[r2SCAN meta-GGA] AlSb, vacancy on the Sb sublattice, q = +3 (remark: a lower structure may have been missed; this charge state may not be the stable one): d(vac–Al) for the 4 Al atoms closest to the vacancy = 3.29 angstrom